Simulation summary

## O-deficient site (V_O) with added F close to the a-SiO₂/a-InGaZnO₄ interface, 5.6 Å into the amorphous SiO2 from interface 1
HSE06 results
remark: one site in one model; not checked against measurements
binding energy (positive if bound) relative to interstitial F 3.8 Å into the amorphous SiO2 (Fermi level at mid-gap of amorphous InGaZnO4): 3.29 eV
binding energy (positive if bound) relative to interstitial F 3.8 Å into the amorphous SiO2 (Fermi level at the CBM of amorphous InGaZnO4): 3.29 eV